vacuum-separated ZrO2 (001) slab containing 6 cation planes and constructed from the non-centrosymmetric orthorhombic structure (space group Pca2_1), 1 Si_Zr per 1×2 surface cell (53 Å²) in cation layer 1 from the P− surface, 2 × (OH⁻ on P+, H⁺ on P−) adsorbed per cell, polar axis ∥ [001] | PBEsol on r2SCAN+rVV10 geometries (remark: the same calculation in r2SCAN+rVV10 missed its lab check) | segregation energy from the film's middle (negative if favorable) -1.902 eV per Si
bare (100) face of TiN, MoO2Cl2 adsorbed on a full inhibitor layer of CF3COOH (bound by CF3COOH → C2O2F3* + ½ H2; 5.6 per nm²), less one molecule per cell,, 1.78 nm² supercell | r2SCAN+rVV10 (remark: not checked against measurements) | molecular adsorption energy (negative if bound) -2.10 eV
Br-covered W(110) (0.9 Br atoms per nm² on the terrace), etch step *W + *Br → WBr(g) (the W is an adatom, and takes Br from the terrace), 1.13 nm² surface cell | rev-vdW-DF2//r2SCAN+rVV10 (remark: not checked against measurements; a higher saddle may lie on the way; the open-shell product is less sure) | overall barrier (largest rise from any state to a later one, desorption included) 7.56 eV
regular network O atom close to the interface in model 2 of amorphous SiO2 on amorphous InGaZnO4, 3.2 Å into the amorphous InGaZnO4 from interface 1, total charge +1, reaction: O-H → H on another O, sought towards the channel's middle | HSE06 + transition-state theory with a kT/h prefactor (remark: one path at one site in one model; not checked against measurements) | log10 of the zero-point-corrected forward rate per second (at 125 °C) 9.7 | log10 of the zero-point-corrected forward rate per second (at 400 °C) 11.2 | log10 of the zero-point-corrected reverse rate per second (at 125 °C) 1.1 | log10 of the zero-point-corrected reverse rate per second (at 400 °C) 6.2
gaseous FeF(CO)2, name: dicarbonylfluoroiron | B2GP-PLYP-D3(BJ)//ωB97X-D3(BJ) (remark: not checked against measurements; a ground state's spin is unsure; spin-contaminated) | vertical ionization energy 7.92 eV | adiabatic ionization energy 7.34 eV | vertical electron affinity 1.31 eV | adiabatic electron affinity 1.76 eV
elementary step CCH2CH2CHCCH2CHC* + O* → CCH2CH2CCCH2CHC* + OH* on Ir(211) | RPBE//rev-vdW-DF2 | activation barrier from the separately adsorbed reactants 1.53 eV
OH-terminated α-cristobalite SiO2(101) with 4.9 single Si-OH groups per nm², band of the bend of OH bonded to Si (mixed with the Si-O stretch of OH bonded to Si; the 2nd highest in wavenumber of 3 such; 4 modes per cell) at the reacting site after the step Hf-O-H* + ZrCl4 → Hf-O-ZrCl3* + HCl (earlier: HfCl4 binds at O-H and loses Cl as HCl, then H2O replaces the grafted group's Cl with OH, releasing HCl (three times)), cell area 1.6 nm² | DFT (PBEsol) (remark: such values missed their lab check in r2SCAN+rVV10; the product may have lower forms) | harmonic wavenumber (intensity-weighted mean) 931 cm-1
(Mg, Ti) co-doped layered hexagonal GaN with 4.17% Mg and 4.17% Ti on the cation sites, layers held flat, fully relaxed, single Ga44Mg2Ti2N48 SQS | r2SCAN+rVV10 (remark: not checked against measurements) | lattice constant a 3.318 Å | lattice constant c 4.661 Å
NH3(a) + F(a) → NH2(a) + HF(a) on CsCl-type RuSi(110) (Ru/Si-terminated) | harmonic transition-state theory on RPBE//rev-vdW-DF2 | log10 of the forward rate constant in s⁻¹ (200 °C, per site at unit coverages) -1.4 | log10 of the forward rate constant in s⁻¹ (300 °C, per site at unit coverages) 1.1 | log10 of the forward rate constant in s⁻¹ (400 °C, per site at unit coverages) 2.8 | log10 of the backward rate constant in s⁻¹ (300 °C, per site at unit coverages) 10.7
monoclinic arsenic triselenide (As2Se3) in No. 12, point defect Y_As, 4i site, CN = 6 (Se), mean d = 2.68 Å | r2SCAN+rVV10 with HSE06 band edges (remark: the carriers may be the host's own; a further charge may be stable; this method missed its lab check) | only stable charge 0.00 e
Ca-Zr co-doped wurtzite AlN with 8.33% Ca and 8.33% Zr on the cation sites, (0001) film, ε_xx = ε_yy = -1%, single SQS cell (Al40Ca4Zr4N48) | r2SCAN meta-GGA (remark: not checked against measurements) | lattice constant a 3.179 Å | lattice constant c 5.096 Å
vacant O site near the boundary between non-crystalline Al2O3 and non-crystalline InGaZnO4, layer: amorphous Al2O3, distance from interface 1: 5.1 Å, bonded atoms: 4 Al | HSE06 hybrid DFT (remark: one site in one model) | net spin moment (charge state +1) 1 μB | shortest distance across the vacancy, Al-Al (charge state +1) 2.85 Å | largest Hirshfeld spin of one atom, on Al (charge state +1) 0.36 μB